According to PBE0-D3(BJ)//ωB97X-D3(BJ), the gas-phase dissociation InH(OMe) → In(OMe) + H (remark: not checked against measurements) has a D_0 of 0.87 eV.